DFT results

Mo<sub>2</sub>Ca<sub>3</sub>O<sub>7</sub> [Cmc2<sub>1</sub>, #36] | DFT-HSE06 | calculated E<sub>g</sub>^dir: 1.64 eV | calculated band gap in the presence of spin-orbit coupling: 1.52 eV
anti-bixbyite trizinc dinitride | the study of doping limits (r²SCAN, against HSE06's band edges) | n-type Fermi-level limit below E<sub>C</sub>: -0.91 eV | E<sub>pin</sub>(p-type) − E<sub>VBM</sub>: 0.50 eV
potassium hexabromostannate(IV) [P2<sub>1</sub>/c, #14] | DFT-r2SCAN | volumetric mass density: 3.70 g/cc | signed distance to the hull of all other phases (positive above): -53 meV atom⁻¹ | atomization energy per atom: 2.80 eV atom⁻¹ [measured: K2SnBr6 (phase not stated): density 3.783 g/cm³]
SnPtTe(110) slab [P2<sub>1</sub>3, #198] | DFT-r2SCAN | γ<sub>surf</sub>: 0.95 J/m2
HgAs2 [C2/m], (001) surface | r²SCAN+D4 | WF: 4.35 eV
CuAu-ordered InGaP2 [P-4m2] | DFT-r2SCAN | formation energy per atom: -0.42 eV atom⁻¹
Ta<sub>2</sub>MnTe<sub>6</sub> [C2/m, #12] | r²SCAN+rVV10 (remark: the magnetic order is undecided) | magnetic moment: 0.00 μ_B/atom
CuSbS3 [P21/c] | r²SCAN+rVV10 | modulus of rigidity: 12 GPa | elastic modulus: 33 GPa
Al<sub>3</sub>Fe<sub>14</sub>Dy<sub>2</sub>(10-11) slab [R-3m, #166] | BEEF-vdW, on RPBE's structures | BEEF-vdW hydrogen adsorption energy E<sub>ads</sub>: -0.65 eV | BEEF-vdW sulfur adsorption energy E<sub>ads</sub>: -2.98 eV | E<sub>ads</sub>(H) − E<sub>ads</sub>(S) (BEEF-vdW): 2.33 eV
layered perovskite Ta<sub>2</sub>SrK<sub>2</sub>O<sub>7</sub> | DFT-HSE06 | calculated E<sub>g</sub>^dir: 4.10 eV
Sm2Hf2O7 [Fd-3m] | DFT-HSE06 (remark: 4f moments left out) | magnetic moment: 0.00 μ_B/atom
Ga3AlN4 [Pm] | DFT-HSE06 | calculated energy gap: 3.69 eV [measured: Al0.25Ga0.75N (alloy): optical gap 4.2 eV (film, nanostructure, 10 K, approximate absorption edge, waveguide layer in GaN quantum dot heterostructure, photoluminescence excitation)]
In<sub>3</sub>Bi<sub>2</sub>S<sub>7</sub> [C2/m, #12] | r²SCAN+rVV10 | magnetic moment: 0.00 μ_B/atom
LaCa<sub>2</sub>Ge<sub>4</sub> [Immm, #71] | DFT-r2SCAN | bulk modulus B: 58 GPa
MgCdGe2As4 [I-4] | DFT-r2SCAN | optical dielectric constant calculated with r2SCAN: 11.67
PdSrTeO<sub>6</sub> [P312, #149] | DFT-HSE06 | calculated E<sub>g</sub>^dir: 3.47 eV
Sn<sub>3</sub>PtCa<sub>3</sub> [C2/m, #12] | r²SCAN+rVV10 | particle elongation (Gibbs–Wulff construction): 1.11 | equilibrium morphology flatness: 1.214 | dominant facet family's share of the equilibrium crystal shape (ECS) area: 31 % | average surface energy of the equilibrium crystal shape: 0.85 J/m2 | formation energy at a particle size of 5 nm: -0.681 eV atom⁻¹ | sphericity of the Wulff shape: 0.91
ordered Hf<sub>0.875</sub>Zr<sub>0.125</sub>O<sub>2</sub> [P1, #1] | DFT-r2SCAN | modulus of rigidity: 117 GPa | elastic modulus: 298 GPa
ordered MgSiAs<sub>1.5</sub>P<sub>0.5</sub> [C2, #5] | DFT-r2SCAN | volume: 22.7 A^3/atom
Pd<sub>15</sub>TiLa<sub>16</sub>Sb<sub>32</sub> [I-42m, #121] | r²SCAN+rVV10 | formation energy per atom: -0.99 eV atom⁻¹
thallium diphosphate [P-3m1, #164] | the study of doping limits (r²SCAN, against HSE06's band edges) | n-type Fermi-level limit below E<sub>C</sub>: 0.93 eV
LuBi23Ge2O40 [P1] | r²SCANh | formation energy per atom: -1.41 eV atom⁻¹
LaSb<sub>3</sub>S<sub>6</sub> [P2<sub>1</sub>/m, #11] | DFT-HSE06 | magnetic moment: 0.00 μ_B/atom
YB4 [P4/mbm], interstitial Ga | DFT-r2SCAN | relaxation volume Ω<sub>rel</sub> of an interstitial gallium atom: 13.8 Å^3 | change in total cell magnetisation on addition of one gallium atom: 0.00 μB
Fe7Ni3 [C2/m] | DFT-r2SCAN (remark: 58% if the elements aren't told apart) | dominant facet family's share of the equilibrium crystal shape (ECS) area: 19.9 %
WZnCa<sub>2</sub>O<sub>6</sub> [P2<sub>1</sub>/c, #14] | DFT-r2SCAN | volume: 11.6 A^3/atom
Ga<sub>2</sub>Ti<sub>3</sub>O [P4<sub>1</sub>32, #213] | DFT-r2SCAN | magnetic moment: 0.00 μ_B/atom
titanium(III) phosphide(20-21) slab [P6<sub>3</sub>/mmc, #194] | DFT-r2SCAN | γ<sub>surf</sub>: 1.51 J/m2
Sn<sub>23</sub>Rh<sub>36</sub>Os [R3, #146] | DFT-r2SCAN | volume: 17.7 A^3/atom
Ca<sub>3</sub>SnV<sub>4</sub>P<sub>8</sub>O<sub>32</sub> [Cm, #8] | r²SCAN+U | magnetic moment: 0.00 μ_B/atom
ZnPt<sub>6</sub>Ta [P4/mmm, #123] | DFT-r2SCAN | calculated energy gap: 0.00 eV
langasite-type strontium tantalum gallium silicate(02-21) slab | DFT-r2SCAN | γ<sub>surf</sub>: 1.23 J/m2